Computed values

TS of the ligand exchange SnHCl₃(g) + BH₃(g) → SnH₂Cl₂(g) + BH₂Cl(g), along the singlet reaction coordinate by ωB97X-D3(BJ) => magnitude of the imaginary frequency 96 cm-1, Sn-B distance (additional bond between the two reactants) 2.63 Å, Sn-B Mayer bond order (additional bond between the two reactants) 0.20, total Hirshfeld charge on the first reactant's atoms 0.17 e
TS of the ligand exchange TaCl₅(g) + GeH₄(g) → TaHCl₄(g) + GeH₃Cl(g), along the singlet reaction coordinate by ωB97X-D3(BJ) => magnitude of the imaginary frequency 260 cm-1, Ta-Ge distance (additional bond between the two reactants) 3.29 Å, Ta-Ge Mayer bond order (additional bond between the two reactants) 0.17, total Hirshfeld charge on the first reactant's atoms -0.10 e
the transition state of the gas-phase abstraction Co(tmeda)Cl2 + NH2 → Co(CH3N(CH2)CH2CH2N(CH3)CH3)Cl2 + NH3, triplet path; tmeda: tetramethylethylenediamine by ωB97X-D3(BJ) => magnitude of the imaginary frequency 1911 cm-1, Co-N distance (additional bond between the two reactants) 1.91 Å, Co-N Mayer bond order (additional bond between the two reactants) 0.67, total Hirshfeld charge on the first reactant's atoms -0.08 e, net spin population on the first reactant's atoms 1.57
transition state of the gas-phase addition MoO2(acac)2 + Si2H6 → MoO(SiH3O)(SiH3)(acac)2, singlet path; acac: acetylacetonate by ωB97X-D3(BJ) => magnitude of the imaginary frequency 272 cm-1, Mo-Si distance (additional bond between the two reactants) 2.85 Å, Mo-Si Mayer bond order (additional bond between the two reactants) 0.34, total Hirshfeld charge on the first reactant's atoms 0.15 e
TS of the ligand exchange WBr₅(g) + SiH₂Cl₂(g) → WHBr₄(g) + SiHBrCl₂(g), reaction path with 2S+1 = 2 by ωB97X-D3(BJ) => magnitude of the imaginary frequency 95 cm-1, W-Si distance (additional bond between the two reactants) 3.22 Å, W-Si Mayer bond order (additional bond between the two reactants) 0.15, total Hirshfeld charge on the first reactant's atoms 0.04 e, net spin population on the first reactant's atoms 1.00
activated complex in the gas-phase protolytic reaction between Nb(OH)₃Cl₂ and H₂O that yields Nb(OH)₄Cl and HCl, singlet PES, step 1/2 by ωB97X-D3(BJ) => magnitude of the imaginary frequency 116 cm-1, total Hirshfeld charge on the first reactant's atoms -0.10 e
abstraction transition state of Sn(CH₃)₄(g) + H(g) → Sn(CH₂)(CH₃)₃(g) + H₂(g), reaction path with 2S+1 = 2 by ωB97X-D3(BJ) => magnitude of the imaginary frequency 1412 cm-1, total Hirshfeld charge on the first reactant's atoms 0.03 e, net spin population on the first reactant's atoms 0.60
TS of the ligand exchange Al(C₂H₅)₂Cl(g) + Zn(C₂H₅)₂(g) → Al(C₂H₅)₃(g) + Zn(C₂H₅)Cl(g), along the singlet reaction coordinate by ωB97X-D3(BJ) => magnitude of the imaginary frequency 45 cm-1, total Hirshfeld charge on the first reactant's atoms -0.04 e
transition state of the gas-phase ligand exchange Zr(N(CH3)2)4 + BH3 → ZrH(N(CH3)2)3 + BH2N(CH3)2, singlet PES, step 2/2 by ωB97X-D3(BJ) => magnitude of the imaginary frequency 97 cm-1, total Hirshfeld charge on the first reactant's atoms 0.25 e
transition state of the gas-phase oxidative addition Rh(hfac)(CO)2 + CH3CH2I → Rh(C2H5)(hfac)I(CO)2, singlet path; hfac: hexafluoroacetylacetonate by ωB97X-D3(BJ) => magnitude of the imaginary frequency 350 cm-1, total Hirshfeld charge on the first reactant's atoms -0.12 e
transition state for aqueous cleavage of the W-O bond in the WO₂(OH)-OWO₂OH cluster model of WO₃ by OH⁻, 3 further explicit waters, etchant at 1 mol/L, hydrolysis; at this point: W-O breaks by B3LYP-D4/C-PCM (remark: the vibrations don't confirm a saddle) => magnitude of the imaginary frequency 30 cm-1
saddle point for gas-phase formation of W(SiHClF)F₅ from WF₆ and SiHCl by insertion, along the singlet reaction coordinate by ωB97X-D3(BJ) => magnitude of the imaginary frequency 190 cm-1, total Hirshfeld charge on the first reactant's atoms 0.08 e
activated complex in the gas-phase protolytic reaction between MoCl₂F₂ and HF that yields MoClF₃ and HCl, S = 1 pathway by ωB97X-D3(BJ) => magnitude of the imaginary frequency 112 cm-1, total Hirshfeld charge on the first reactant's atoms -0.07 e, net spin population on the first reactant's atoms 1.97
the transition state of the gas-phase ligand exchange GaF3 + SiCl(CH3)3 → GaClF2 + SiF(CH3)3, singlet path by ωB97X-D3(BJ) => magnitude of the imaginary frequency 172 cm-1, total Hirshfeld charge on the first reactant's atoms -0.19 e
transition state of the gas-phase ligand exchange MoCp2Cl2 + AlH3 → MoHCpCl2 + AlH2Cp, singlet PES, step 2/2 by ωB97X-D3(BJ) => magnitude of the imaginary frequency 50 cm-1, Mo-Al distance (additional bond between the two reactants) 2.63 Å, Mo-Al Mayer bond order (additional bond between the two reactants) 0.55, Mo-H distance (additional bond between the two reactants) 1.78 Å, Mo-H Mayer bond order (additional bond between the two reactants) 0.48, total Hirshfeld charge on the first reactant's atoms -0.09 e
the transition state of the gas-phase protolysis Nb((CH3)3CN)(N(CH3)2)3 + CH3OH → Nb((CH3)3CN)(N(CH3)2)2(CH3O) + HN(CH3)2, singlet path by ωB97X-D3(BJ) => magnitude of the imaginary frequency 615 cm-1, total Hirshfeld charge on the first reactant's atoms 0.08 e
saddle point for gas-phase formation of CH₃Si(CH₃)₂SiF₂CH₃ from Si(CH₃)₄ and SiF₂ by insertion, along the singlet reaction coordinate by ωB97X-D3(BJ) => magnitude of the imaginary frequency 395 cm-1, total Hirshfeld charge on the first reactant's atoms 0.14 e
transition state of the gas-phase ligand exchange TaH3Cp2 + AlCl3 → TaH2Cp2Cl + AlHCl2, along the singlet reaction coordinate by ωB97X-D3(BJ) => magnitude of the imaginary frequency 220 cm-1, Ta-Al distance (additional bond between the two reactants) 3.51 Å, Ta-Al Mayer bond order (additional bond between the two reactants) 0.17, total Hirshfeld charge on the first reactant's atoms 0.42 e
transition state of the gas-phase protolysis Ni(dmap)2 + CH3OH → Ni(CH3O)(dmap) + Hdmap, triplet path; Hdmap: 1-dimethylamino-2-propanol, dmap: 1-dimethylamino-2-propoxide by ωB97X-V => magnitude of the imaginary frequency 667 cm-1, total Hirshfeld charge on the first reactant's atoms 0.09 e, net spin population on the first reactant's atoms 1.95
first transition state in the wet etching of Ga₂O₃ by F⁻(aq), modeled as Ga-O bond breaking in the Ga(OH)₂(H₂O)-OGa(OH)₂(H₂O) cluster, 3 further explicit waters, etchant at 1 mol/L, a path on which the metal first binds the new group; at this point: Ga-F forms by B3LYP-D4/C-PCM => magnitude of the imaginary frequency 86 cm-1, angle between the forming bond and the bond to the leaving group 67 degrees
the transition state of the gas-phase protolysis Ta(CH3)Cl2F2 + HF → TaCl2F3 + CH4, singlet path by ωB97X-D3(BJ) => magnitude of the imaginary frequency 623 cm-1, total Hirshfeld charge on the first reactant's atoms 0.01 e
the transition state of the gas-phase ligand exchange TaH2F3 + SiH4 → TaH3F2 + SiH3F, singlet path by ωB97X-D3(BJ) => magnitude of the imaginary frequency 220 cm-1, Ta-Si distance (additional bond between the two reactants) 3.01 Å, Ta-Si Mayer bond order (additional bond between the two reactants) 0.23, total Hirshfeld charge on the first reactant's atoms 0.00 e
transition state of the gas-phase abstraction Rh(EtCp)(chd) + F → Rh(cyclo[C(CHCH3)CHCHCHCH])(chd) + HF, doublet path; chd: 1,3-cyclohexadiene by ωB97X-D3(BJ) => magnitude of the imaginary frequency 1430 cm-1, Rh-F distance (additional bond between the two reactants) 2.60 Å, Rh-F Mayer bond order (additional bond between the two reactants) 0.20, total Hirshfeld charge on the first reactant's atoms 0.30 e, net spin population on the first reactant's atoms 0.89
TS of the ligand exchange WHF₅(g) + BH₃(g) → WH₂F₄(g) + BH₂F(g), singlet PES, step 2/2 by ωB97X-V => magnitude of the imaginary frequency 150 cm-1, total Hirshfeld charge on the first reactant's atoms -0.03 e
transition state (TS) of WCl₅(g) + SiH₃OH(g) → W(OSiH₃)Cl₄(g) + HCl(g), doublet path; second reactant: a molecular model of a lone silanol, in its smallest model; surface modeled: silica by ωB97X-D3(BJ) => magnitude of the imaginary frequency 961 cm-1, total Hirshfeld charge on the first reactant's atoms -0.04 e, net spin population on the first reactant's atoms 0.99
TS of the ligand exchange SnH₂Cl₂(g) + BH₃(g) → SnH₃Cl(g) + BH₂Cl(g), along the singlet reaction coordinate by ωB97X-D3(BJ) => magnitude of the imaginary frequency 119 cm-1, Sn-B distance (additional bond between the two reactants) 2.73 Å, Sn-B Mayer bond order (additional bond between the two reactants) 0.16, total Hirshfeld charge on the first reactant's atoms 0.21 e
transition state for the protolysis reaction IrF₆ + (CH₃)₂NNH₂ → Ir(CH₃N(CH₃)NH)F₅ + HF in the gas phase, reaction path with 2S+1 = 2 by ωB97X-D3(BJ) => magnitude of the imaginary frequency 539 cm-1, total Hirshfeld charge on the first reactant's atoms -0.80 e, net spin population on the first reactant's atoms 0.12
the transition state of the gas-phase abstraction Ru(CH2CHCHCH2)(PhEt) + NH2 → Ru(cyclo[C(CH2CH2)CHCHCHCHCH])(CH2CHCHCH2) + NH3, doublet path; PhEt: ethylbenzene by ωB97X-D3(BJ) => magnitude of the imaginary frequency 1853 cm-1, total Hirshfeld charge on the first reactant's atoms 0.09 e, net spin population on the first reactant's atoms 0.49
TS of the ligand exchange WH₃Br₂(g) + SiH₄(g) → WH₄Br(g) + SiH₃Br(g), reaction path with 2S+1 = 2 by ωB97X-D3(BJ) => magnitude of the imaginary frequency 456 cm-1, W-Si distance (additional bond between the two reactants) 2.60 Å, W-Si Mayer bond order (additional bond between the two reactants) 0.60, H-Si distance (additional bond between the two reactants) 2.09 Å, H-Si Mayer bond order (additional bond between the two reactants) 0.16, total Hirshfeld charge on the first reactant's atoms 0.00 e
first-order saddle point of the gas-phase silylation reaction Sn(N(CH₃)₂)4 + Si₂H₆ -> Sn(N(CH₃)₂)3(SiH₃) + SiH₃N(CH₃)₂, along the singlet reaction coordinate by ωB97X-D3(BJ) => magnitude of the imaginary frequency 257 cm-1, Sn-Si distance (additional bond between the two reactants) 3.22 Å, Sn-Si Mayer bond order (additional bond between the two reactants) 0.14, total Hirshfeld charge on the first reactant's atoms 0.22 e
activated complex in the gas-phase protolytic reaction between Si(OCH₃)₃(OH) and H₂O that yields Si(OCH₃)₂(OH)₂ and CH₃OH, along the singlet reaction coordinate by ωB97X-D3(BJ) => magnitude of the imaginary frequency 809 cm-1, total Hirshfeld charge on the first reactant's atoms -0.01 e
gas-phase Si(CH₃)₄ + CH₃ → Si(CH₂)(CH₃)₃ + CH₄ abstraction transition state, reaction path with 2S+1 = 2 by ωB97X-D3(BJ) => magnitude of the imaginary frequency 1805 cm-1, total Hirshfeld charge on the first reactant's atoms 0.01 e, net spin population on the first reactant's atoms 0.49